{"formula": "Cs2UO2Cl4", "sg": "#12", "case": "N-for-O substitution, 25% N", "xc": "PBEsol+U+D4", "net spin magnetisation per cell [Bohr magnetons]": 1}
{"formula": "Ti5TaCo6 (010) surface", "sg": "#65", "case": "18.8 Å film", "xc": "r2SCAN+rVV10", "remark": "doubtful", "work function Φ [eV]": 4.26}
{"formula": "Ru5Rh (11-20) surface", "sg": "#187", "case": "8.1 Å film", "xc": "optB88-vdW", "remark": "doubtful: it includes the strain energy of another functional's geometry", "surface formation energy [J/m^2]": 3.48}
{"formula": "CsAlCl4", "sg": "Pnma", "case": "(100) surface, 17.5 Å film", "xc": "HISS", "computed minimum direct energy gap [eV]": 7.330}
{"formula": "Y3Sc2Sb3", "sg": "P63/mcm", "case": "La substituting for Y, 8.33% La", "xc": "HSE03", "density of states N(E) averaged over approximately EF ± 0.4 eV [states/eV per atom]": 0.680}
{"formula": "Sr2MoO5", "sg": "C2/m", "case": "Cr substituting for Mo, 1 in 4", "xc": "r2SCAN0", "computed largest eigenvalue gap in the neighborhood of the Fermi level [eV]": 3.458, "computed energy gap between occupied and unoccupied states [eV]": 3.458}
{"formula": "CdZn4S2Te3 (010) surface", "sg": "#8", "case": "8.3 Å film", "xc": "r2SCAN+D3(BJ)-ATM", "conduction band minimum below the vacuum level [eV]": 3.38}
{"formula": "NaBi2TaO6", "sg": "R3", "case": "neutral Ta-on-Na antisite, 40-atom cell", "xc": "RS-DDH", "computed largest eigenvalue gap in the neighborhood of the Fermi level [eV]": 1.564, "computed energy gap between occupied and unoccupied states [eV]": 1.495, "net spin magnetisation per cell [Bohr magnetons]": 2, "max. atomic spin moment ms [Bohr magnetons]": 0.975}